HSE06 run on Sc4Pt3Ga in R-3m, #166, (11-20) slab, 9.3-Å-thick slab finished: calculated band gap = 0.00 eV
HSEsol run on CaHf4Zn5 in P4/mmm, #123, (110) slab, 7.0-Å-thick slab finished: calculated band gap = 0.00 eV